Computed values

reduced-density amorphous InGaZnO₄ (ρ = 5.24 g cm⁻³), O atom (neighbours Ga at 1.87 Å (which has 3 O), Ga at 2.01 Å (5 O), In at 2.02 Å (4 O); 3.29 Å from the defect) at an O vacancy (charge +1; the missing O was bonded to 1 Ga and 3 Zn; nearest metals Ga at 1.8 Å, Zn at 2.5 Å, Zn at 2.5 Å, Zn at 2.7 Å and Zn at 3.7 Å) by HSE06 on r2SCAN geometries (remark: a learned potential made the glass; this form is never the stable one in HSE06) → spin-up minus spin-down s-electron count in the atomic PAW sphere 0.006 electrons, l = 1 projected spin population in the atom's PAW augmentation sphere 0.042 electrons